We ran r2SCAN on Cd2Sn2SeS3 (I4/mmm) and found that its density of electronic states g(E) within roughly 0.2 eV on either side of the Fermi level is 0.157 states/eV per atom.
We ran HSE06 on AgHf (P4/nmm) and found that its density of electronic states g(E) within roughly 0.2 eV on either side of the Fermi level is 0.420 states/eV per atom and its average electron speed at the Fermi level is 5.742 10⁵ m/s.
We ran r2SCAN on MnP-type GePd (Pnma) ((001) in-plane biaxial strain of -1.2%) and found that its density of electronic states g(E) within roughly 0.2 eV on either side of the Fermi level is 0.247 states/eV per atom, its E(ε) − E(0) is 2.923 meV per atom and its average in-plane stress (tensile positive) is -2.306 GPa.
We ran optPBE-vdW on FeV2S6 (C2/m) (+2% uniaxial strain along [010], other dimensions held) and found that its density of electronic states g(E) within roughly 0.2 eV on either side of the Fermi level is 0.406 states/eV per atom.
We ran HSE06 on Bi₂Ca₆O (Fm3̄m) and found that its density of electronic states g(E) within roughly 0.2 eV on either side of the Fermi level is 0.603 states/eV per atom.
When Al₄Pd₅Y (P4/mmm) is calculated with PBEsol (remark: doubtful), the density of electronic states g(E) within roughly 0.2 eV on either side of the Fermi level is 0.393 states/eV per atom.
When SiTi (P2₁3) is calculated with HSE06, the density of electronic states g(E) within roughly 0.2 eV on either side of the Fermi level is 0.651 states/eV per atom.
We ran vdW-DF on AlPd₇ (I4/mmm) and found that its density of electronic states g(E) within roughly 0.2 eV on either side of the Fermi level is 1.081 states/eV per atom.
When Mn2CoMg (F-43m) is calculated with r2SCAN+rVV10 (remark: not the ground state), the density of electronic states g(E) within roughly 0.2 eV on either side of the Fermi level is 1.095 states/eV per atom, the average electron speed at the Fermi level is 2.418 10⁵ m/s, the degree of spin polarisation around EF is -66.73 % and the maximum local spin moment is 3.759 μB.
We ran LDA on AgAl₄Co₂Ni (Pmm2) and found that its density of electronic states g(E) within roughly 0.2 eV on either side of the Fermi level is 0.459 states/eV per atom and its maximum local spin moment is 0.004 μB.
We ran PBEsol on Fe₆GeSn (P4/mmm) (at the lattice parameters of Fe₆GaGe) and found that its density of electronic states g(E) within roughly 0.2 eV on either side of the Fermi level is 0.818 states/eV per atom, its degree of spin polarisation around EF is -68.33 % and its maximum local spin moment is 2.120 μB.
When Nb₅Se₄ (I4/m) (+2.25% shear deformation between [001] and [100]) is calculated with mBEEF, the density of electronic states g(E) within roughly 0.2 eV on either side of the Fermi level is 0.516 states/eV per atom.
When Mo₂PtRh (Cmmm) (+4.5% shear deformation between [100] and [010]) is calculated with PBEsol, the density of electronic states g(E) within roughly 0.2 eV on either side of the Fermi level is 0.759 states/eV per atom, the average electron speed at the Fermi level is 4.481 10⁵ m/s, the E(ε) − E(0) is 18.96 meV per atom and the shear component of the stress tensor is 9.250 GPa.
When F₆Li₂Mo (P312) is calculated with r2SCAN, the density of electronic states g(E) within roughly 0.2 eV on either side of the Fermi level is 0.861 states/eV per atom, the degree of spin polarisation around EF is 100 % and the maximum local spin moment is 1.746 μB.
We ran PBEsol+D3(BJ) on Ag₄Al₃Ca₂Mg (P4̄m2) and found that its density of electronic states g(E) within roughly 0.2 eV on either side of the Fermi level is 0.465 states/eV per atom.
We ran WC on CaSi₂Zn₂ (I4/mmm) and found that its density of electronic states g(E) within roughly 0.2 eV on either side of the Fermi level is 0.204 states/eV per atom.
When AlBGa₃Sb₅ (R3m) is calculated with r2SCAN, the density of electronic states g(E) within roughly 0.2 eV on either side of the Fermi level is 0.030 states/eV per atom.
When Cu₇Ni (I4/mmm) is calculated with WC, the density of electronic states g(E) within roughly 0.2 eV on either side of the Fermi level is 0.390 states/eV per atom.
When Ag₄La₅Sn (P4/mmm) (+2.25% shear deformation between [110] and [001]) is calculated with BLYP, the density of electronic states g(E) within roughly 0.2 eV on either side of the Fermi level is 1.164 states/eV per atom, the E(ε) − E(0) is 0.707 meV per atom and the shear component of the stress tensor is 0.346 GPa.
When Ta₅Ti₃ (Im3̄m) is calculated with LDA, the density of electronic states g(E) within roughly 0.2 eV on either side of the Fermi level is 1.803 states/eV per atom.
When Cr₅Ru₃ (Cmmm) (at the lattice parameters of Cr₅Fe₃) is calculated with rVV10, the density of electronic states g(E) within roughly 0.2 eV on either side of the Fermi level is 0.998 states/eV per atom.
We ran r2SCAN on Ni₄Zr₃ (I4/mmm) and found that its density of electronic states g(E) within roughly 0.2 eV on either side of the Fermi level is 0.821 states/eV per atom.
When C₂W₃ (Cmcm) is calculated with HISS, the density of electronic states g(E) within roughly 0.2 eV on either side of the Fermi level is 0.219 states/eV per atom.
When SSeSn (R3m) is calculated with rVV10, the density of electronic states g(E) within roughly 0.2 eV on either side of the Fermi level is 0.398 states/eV per atom.